At the r2SCAN+rVV10 level, the reaction O-H* + O-Hf(OH)3* → (O)2Hf(OH)2* + H2O (condensation; following O-H* + HfCl4 → O-HfCl3* + HCl and then O-HfCl3* + H2O → O-HfCl2(OH)* + HCl and then O-HfCl2(OH)* + H2O → O-HfCl(OH)2* + HCl and then O-HfCl(OH)2* + H2O → O-Hf(OH)3* + HCl; the grafted Hf is bonded to one O and one OH of the surface) on a-SiO$_2$ surface, OH coverage 4.1 nm⁻² (1.45 nm² cell) (remark: may be largely strain; one patch of a glass that a learned potential made) shows a zero-point energy correction to the reaction energy to the separated products of -0.10 eV.
At the B3LYP-D4/C-PCM with no outer waters level, the [WO$_4$]²⁻ dianion in the aqueous phase (tetrahedral, singlet) shows a highest vibrational wavenumber in the harmonic approximation of 911 cm^-1.
At the transition-state theory on r2SCAN+rVV10 level, the reaction [CHO2]* + MoCl5 → Cl* + [CHO2]MoCl4* at a full inhibitor layer of HCOOH (bound by HCOOH → CHO2* + ½ H2; 7.2 per nm²) on bare Mo(110) (1.54 nm² cell, gas at 10 Pa) (remark: not checked against measurements; each molecule is taken to wait as the bound ion; from a constrained structure, not a true saddle; the adsorbed precursor is ionized, so this holds only at about one per cell; the constraint may raise the top; with estimated vibrations) shows an Arrhenius parameter E$_a$ for the rate constant from the adsorbed state at 400 °C of 0.99 eV, a log10 of the first-order pre-exponential factor for reaction of the adsorbed species in s⁻¹ at 400 °C of 12.0, a log10 of the forward rate constant from the adsorbed state (s⁻¹) at 400 °C of 4.6 and a log10 of the site-normalized forward reaction rate in s⁻¹ at 400 °C, treating the reaction as irreversible of 3.8.
According to PW6B95-D3(BJ)//ωB97X-D3(BJ), the gas-phase conversion of RuCl₄ to Ru(CH₃O)Cl₃ via protonolysis by CH₃OH with release of HCl (remark: the same calculation in ωB97M-V missed its lab check on activation energies; the saddle lies below the separated products; a ground state's spin is unsure) has an activation enthalpy ΔH‡ at 298 K for the singlet pathway from isolated reactants of 20.7 kJ mol⁻¹.